* MgMnZnN3 (space group Cc), (100) biaxial strain, ε = -2.4%: PET-OMat-S (machine-learned potential) volume 11 Å³ per atom